Calculated properties

Calculations on monoclinic (NH2S2Cl)2(S2Cl2)(Cl2)2 (space group C2) with r²SCAN+rVV10 yield a formation energy of -0.20 eV per atom.

With r2SCAN meta-GGA, we obtain for orthorhombic CaZrTiO5 (space group Pmn2_1) a formation energy of -3.42 eV per atom.

Calculations on tetragonal Cs5CuO3 (space group P4/mmm) with DFT (PBE) yield a formation energy of -0.92 eV per atom.

With r²SCAN+rVV10, we obtain for Mo2SeS3 (space group P21/m) a formation energy of -0.93 eV per atom.

With r2SCAN meta-GGA, we obtain for tetragonal Sr3Ga2O5Cl2 (space group I4/mmm) a formation energy of -2.65 eV per atom.

With r²SCAN+rVV10, we obtain for monoclinic BaPbBr4 (space group C2/c) a formation energy of -1.77 eV per atom.

Calculations on LaRh6Si4 (space group P-6m2) with r2SCAN meta-GGA yield a formation energy of -1.03 eV per atom.

With r2SCAN meta-GGA, we obtain for hexagonal MoAl5B2C2 (space group P-6m2) (no spin) a formation energy of -0.04 eV per atom.